When hexagonal CCr₅Ge₃ [P6₃/mcm, No. 193] is calculated with r²SCAN, the C 2p orbital occupancy per atom is 3.2 and the normalized first moment of the occupied C 2p projected density of states about EF is -4.55 eV.

We ran r2SCAN+rVV10 on trigonal H₂O₆P₂Zr [P-3, No. 147] and found that its Zr 4d orbital occupancy per atom is 1.7, its band center ε_4d − E_VBM of occupied Zr states is -3.83 eV, its H 1s orbital occupancy per atom is 1.0, its band center ε_1s − E_VBM of occupied H states is -3.64 eV, its P 3p orbital occupancy per atom is 1.4 and its band center ε_3p − E_VBM of occupied P states is -5.13 eV.

When trigonal Co₃GaTi₂ [P-3m1, No. 164] is calculated with r²SCAN, the Ti 3d orbital occupancy per atom is 2.9, the normalized first moment of the occupied Ti 3d projected density of states about EF is -2.36 eV, the Co 3d orbital occupancy per atom is 7.9, the normalized first moment of the occupied Co 3d projected density of states about EF is -2.18 eV, the Ga 4s orbital occupancy per atom is 1.2 and the normalized first moment of the occupied Ga 4s projected density of states about EF is -7.55 eV.

We ran r²SCAN on orthorhombic DyFe₆Sn₆ [Cmcm, No. 63] and found that its Sn 5p orbital occupancy per atom is 2.9 and its normalized first moment of the occupied Sn 5p projected density of states about EF is -3.84 eV.

When tetragonal AuO [I4₁/a, No. 88] is calculated with r²SCAN, the Au 5d orbital occupancy per atom is 9.2, the band center ε_5d − E_VBM of occupied Au states is -3.41 eV, the O 2p orbital occupancy per atom is 4.9 and the band center ε_2p − E_VBM of occupied O states is -4.63 eV.

We ran r²SCAN on trigonal AlCr₂KO₈ [P-3m1, No. 164] and found that its K 3p orbital occupancy per atom is 6.0, its band center ε_3p − E_VBM of occupied K states is -11.00 eV, its Al 3p orbital occupancy per atom is 0.6, its band center ε_3p − E_VBM of occupied Al states is -4.76 eV, its Cr 3d orbital occupancy per atom is 3.9 and its band center ε_3d − E_VBM of occupied Cr states is -3.99 eV.

We ran r²SCAN on hexagonal BaS₃Ta [P6₃/mmc, No. 194] and found that its Ba 5p orbital occupancy per atom is 6.0, its normalized first moment of the occupied Ba 5p projected density of states about EF is -14.43 eV, its Ta 5d orbital occupancy per atom is 3.7, its S 3p orbital occupancy per atom is 4.8 and its normalized first moment of the occupied S 3p projected density of states about EF is -4.15 eV.

When monoclinic C₂La₂N₄O [C2/c, No. 15] is calculated with r²SCAN, the La 5d orbital occupancy per atom is 1.2, the band center ε_5d − E_VBM of occupied La states is -2.98 eV, the La 4f orbital occupancy per atom is 0.2, the band center ε_4f − E_VBM of occupied La states is -1.80 eV, the C 2p orbital occupancy per atom is 1.9 and the band center ε_2p − E_VBM of occupied C states is -4.74 eV.

We ran r²SCAN on monoclinic CGa₃N₃Si [Pm, No. 6] and found that its C 2p orbital occupancy per atom is 3.7, its band center ε_2p − E_VBM of occupied C states is -2.42 eV, its N 2p orbital occupancy per atom is 4.3 and its band center ε_2p − E_VBM of occupied N states is -3.36 eV.

We ran r²SCAN on monoclinic Ca₉CdO₁₀ [C2/m, No. 12] and found that its Cd 4d orbital occupancy per atom is 10, its band center ε_4d − E_VBM of occupied Cd states is -6.37 eV, its O 2p orbital occupancy per atom is 5.4 and its band center ε_2p − E_VBM of occupied O states is -1.09 eV.

When PbCo2V2O8 [I41cd] is calculated with r2SCAN+U, the V 3d orbital occupancy per atom is 2.9, the band center ε_3d − E_VBM of occupied V states is -3.81 eV, the O 2p orbital occupancy per atom is 4.9 and the band center ε_2p − E_VBM of occupied O states is -3.06 eV.

When tetragonal La₅PtZn₄ [P4/mmm, No. 123] is calculated with r²SCAN, the Zn 3d orbital occupancy per atom is 9.9 and the normalized first moment of the occupied Zn 3d projected density of states about EF is -7.18 eV.

We ran r²SCAN on monoclinic Cs₄O₅Rb₂Zn₂ [C2/m, No. 12] and found that its Cs 5p orbital occupancy per atom is 5.9, its band center ε_5p − E_VBM of occupied Cs states is -8.52 eV, its Rb 4p orbital occupancy per atom is 6.0, its band center ε_4p − E_VBM of occupied Rb states is -10.76 eV, its Zn 3d orbital occupancy per atom is 9.9 and its band center ε_3d − E_VBM of occupied Zn states is -5.10 eV.

We ran r2SCAN+rVV10 on Cs2Lu2Sb2S [I4/mmm] and found that its Cs 5p orbital occupancy per atom is 6.0, its normalized first moment of the occupied Cs 5p projected density of states about EF is -9.70 eV, its Lu 5d orbital occupancy per atom is 2.0, its Lu 4f orbital occupancy per atom is 14, its normalized first moment of the occupied Lu 4f projected density of states about EF is -5.43 eV and its Sb 5s orbital occupancy per atom is 1.6.

When orthorhombic ordered CaGa₀.₅Al₀.₅ [Cmcm, No. 63] is calculated with r²SCAN, the Ga 4s orbital occupancy per atom is 1.4, the normalized first moment of the occupied Ga 4s projected density of states about EF is -6.07 eV, the Ga 4p orbital occupancy per atom is 3.2, the normalized first moment of the occupied Ga 4p projected density of states about EF is -1.86 eV, the Al 3p orbital occupancy per atom is 2.7 and the normalized first moment of the occupied Al 3p projected density of states about EF is -2.56 eV.

When tetragonal Cu₃Ge₄PtY₂ [P-4m2, No. 115] is calculated with r²SCAN, the Y 4d orbital occupancy per atom is 2.1, the normalized first moment of the occupied Y 4d projected density of states about EF is -2.79 eV, the Pt 5d orbital occupancy per atom is 9.0, the normalized first moment of the occupied Pt 5d projected density of states about EF is -3.95 eV, the Cu 3d orbital occupancy per atom is 9.7 and the normalized first moment of the occupied Cu 3d projected density of states about EF is -3.76 eV.

We ran r²SCAN on monoclinic Hf₄Sc₄Zr [C2/m, No. 12] and found that its Sc 3d orbital occupancy per atom is 1.8, its normalized first moment of the occupied Sc 3d projected density of states about EF is -0.97 eV, its Hf 5d orbital occupancy per atom is 3.1, its normalized first moment of the occupied Hf 5d projected density of states about EF is -1.26 eV, its Zr 4d orbital occupancy per atom is 3.1 and its normalized first moment of the occupied Zr 4d projected density of states about EF is -1.46 eV.

When La3Ga4Ge4 [Immm] is calculated with r²SCAN, the La 5d orbital occupancy per atom is 2.1, the normalized first moment of the occupied La 5d projected density of states about EF is -2.33 eV, the La 4f orbital occupancy per atom is 0.2, the normalized first moment of the occupied La 4f projected density of states about EF is -1.49 eV, the Ga 4s orbital occupancy per atom is 1.1 and the normalized first moment of the occupied Ga 4s projected density of states about EF is -6.58 eV.

We ran r²SCAN on Sc2MgAu4Zn [R-3m] and found that its Sc 3d orbital occupancy per atom is 2.0, its normalized first moment of the occupied Sc 3d projected density of states about EF is -2.55 eV, its Au 5d orbital occupancy per atom is 9.7, its normalized first moment of the occupied Au 5d projected density of states about EF is -5.09 eV, its Zn 3d orbital occupancy per atom is 10 and its normalized first moment of the occupied Zn 3d projected density of states about EF is -7.50 eV.

When monoclinic Hf₄Ni₂PSb [Pm, No. 6] is calculated with r²SCAN, the Hf 5d orbital occupancy per atom is 3.2, the normalized first moment of the occupied Hf 5d projected density of states about EF is -2.34 eV, the Ni 3d orbital occupancy per atom is 8.8, the normalized first moment of the occupied Ni 3d projected density of states about EF is -2.44 eV, the Sb 5s orbital occupancy per atom is 1.4 and the normalized first moment of the occupied Sb 5s projected density of states about EF is -10.67 eV.

We ran r²SCAN on monoclinic CuGa₅ [P2₁/m, No. 11] and found that its Cu 3d orbital occupancy per atom is 9.7, its normalized first moment of the occupied Cu 3d projected density of states about EF is -4.00 eV, its Ga 4s orbital occupancy per atom is 1.1, its normalized first moment of the occupied Ga 4s projected density of states about EF is -6.12 eV, its Ga 4p orbital occupancy per atom is 2.0 and its normalized first moment of the occupied Ga 4p projected density of states about EF is -4.17 eV.

We ran r²SCAN on C15b Laves phase Cu₄MgSn and found that its Cu 3d orbital occupancy per atom is 9.8, its normalized first moment of the occupied Cu 3d projected density of states about EF is -3.08 eV, its Sn 5s orbital occupancy per atom is 1.6, its normalized first moment of the occupied Sn 5s projected density of states about EF is -7.75 eV, its Sn 5p orbital occupancy per atom is 3.6 and its normalized first moment of the occupied Sn 5p projected density of states about EF is -3.55 eV.

When wadeite-type K₂O₉Si₃Sn is calculated with r²SCAN, the K 3p orbital occupancy per atom is 6.0, the band center ε_3p − E_VBM of occupied K states is -11.38 eV, the Sn 5s orbital occupancy per atom is 0.6, the band center ε_5s − E_VBM of occupied Sn states is -7.02 eV, the Sn 5p orbital occupancy per atom is 0.9 and the band center ε_5p − E_VBM of occupied Sn states is -4.36 eV.

We ran r2SCAN+rVV10 on orthorhombic Nb₂S₁₀Si [P2₁2₁2, No. 18] and found that its Nb 4d orbital occupancy per atom is 3.9, its Si 3p orbital occupancy per atom is 2.2, its S 3p orbital occupancy per atom is 4.3 and its band center ε_3p − E_VBM of occupied S states is -3.36 eV.